r2SCAN+rVV10 gives MgY$_{2}$CoO$_{6}$(11$\bar{2}$0) surface [R$\bar{3}$, rhombohedral] (film thickness 5.4 Å) an E$_{vac}$ − E$_{CBM}$ of 5.32 eV.
DFT (r2SCAN) gives Ta4Nb4AsP7 [Cm] a near-Fermi-level density of states (DOS, window half-width ≈ 0.4 eV) of 0.185 states/eV per atom.
WC gives a vanadium-for-tungsten substitution in TaWGeSi$_{3}$ [P4mm, tetragonal] (1-in-4 replacement) a near-Fermi-level density of states (DOS, window half-width ≈ 0.4 eV) of 0.267 states/eV per atom.
DFT (LDA) gives RuSeTe [P2$_{1}$/c, monoclinic] a calculated widest band gap in the vicinity of the Fermi level of 0.387 eV and a calculated energy gap between occupied and unoccupied states of 0.387 eV.
DFT-PBEsol predicts that Cu$_{\mathrm{Rh}}$ in Mg$_{6}$Rh$_{2}$Pt [P$\bar{3}$m1, trigonal] (1-in-8 replacement) has a near-Fermi-level density of states (DOS, window half-width ≈ 0.4 eV) of 0.367 states/eV per atom.
DFT (LDA) gives the (110) surface of Cu4As [I4/m] (12.3 Å film) (remark: doubtful: it includes the strain energy of another functional's geometry) a γ$_{surf}$ of 1.64 J/m2.
DFT-PBEsol gives a free-standing 2D crystal of BiAsSe$_{3}$ a length of lattice vector a of 3.920 angstrom and a thickness d from the bottommost to the topmost atom of 6.720 angstrom.
DFT-PBEsol gives Zn$_{4}$SeTe$_{2}$S [Cm, monoclinic] a V/N of 24.2 Å^3/atom.
DFT-PBEsol gives W2Ir5Pt [Amm2] a near-Fermi-level density of states (DOS, window half-width ≈ 0.4 eV) of 0.656 states/eV per atom.
DFT-PBEsol gives HfZr$_{3}$Se$_{4}$H$_{8}$ [R3m, rhombohedral] a θ$_{D}$ from elastic constants of 472.2 K.
DFT-PBEsol predicts that Zr$_{5}$Ga$_{3}$ [I4/mcm, tetragonal] has a lowest zone-center optical phonon frequency (negative if imaginary) of 84.09 1/cm.
HISS predicts that a free-standing 2D crystal of TiSn$_{4}$Se$_{10}$ has a calculated widest band gap in the vicinity of the Fermi level of 1.049 eV and a calculated energy gap between occupied and unoccupied states of 1.049 eV.
SevenNet-l3i5 (machine-learned potential) predicts that Sc3CuZn2CdSi2 [Amm2] has a transverse acoustic velocity v$_{T}$ in polycrystalline form of 2.533 km/s and a θ$_{D}$ from elastic constants of 327.2 K.
AM05 gives TiCoNiGa [F$\bar{4}$3m, cubic] a calculated bandgap energy of 0.00 eV.
DFT (r2SCAN) gives MnFeSnF6 [C2] a maximum site-projected spin moment of 4.402 μ_B.
vdW-DF2 predicts that Hg$_{3}$SeTe$_{2}$(010) surface [Imm2, orthorhombic] (film thickness 6.8 Å) (remark: doubtful: it includes the strain energy of another functional's geometry) has a γ$_{surf}$ of 0.16 J/m2.
DFT-PBEsol predicts that Ti$_{8}$Al$_{2}$C$_{3}$NO$_{2}$ [Cm, monoclinic] has a ΔH$_{f}$ of -1.47 eV per atom.
hybrid DFT (HSE06) gives Sb substituting for Pb in PbHg3Te4 [P-43m] (1 in 4) (remark: doubtful) a calculated widest band gap in the vicinity of the Fermi level of 0.448 eV and a calculated energy gap between occupied and unoccupied states of 0.000 eV.
PET-MAD-S 1.6 (machine-learned potential) predicts that HfV$_{3}$In$_{2}$C$_{2}$ [P3m1, trigonal] has an elastic stiffness c44 of 90.59 GPa, a VRH Poisson's ratio of 0.228, a longitudinal sound velocity v$_{l}$ (polycrystalline) of 5.407 km/s, a transverse acoustic velocity v$_{T}$ in polycrystalline form of 3.212 km/s and a θ$_{D}$ from elastic constants of 435.4 K.
mBEEF predicts that a neutral Ta vacancy (site 3 of 5) in Ta11Nb [C2/m] (36-atom cell, Ta-rich) (remark: doubtful: it includes the strain energy of another functional's geometry) has a formation energy E$_{f}$ of 3.51 eV.
BEEF-vdW predicts that Pb$_{\mathrm{Zr}}$ in Zr$_{3}$O [P6$_{3}$22, hexagonal] (1-in-18 replacement) has a near-Fermi-level density of states (DOS, window half-width ≈ 0.4 eV) of 0.702 states/eV per atom.
DFT-PBEsol gives BaHAt [P4/nmm, tetragonal] a V/N of 28.9 Å^3/atom.
hybrid DFT (HSE06) predicts that LaAgCu$_{2}$F$_{8}$ [C2, monoclinic] has a calculated energy gap between occupied and unoccupied states of 0.000 eV.
DFT (r2SCAN) gives Ca$_{3}$Cu$_{3}$Ga$_{6}$Sn$_{2}$Si [C2, monoclinic] (remark: doubtful: the cell and its end members may not have kept one structure) a ΔH$_{mix}$ relative to CaCuGa$_{2}$Si (Imm2) and CaCuGa$_{2}$Sn (Imm2) of 3.777 meV atom⁻¹.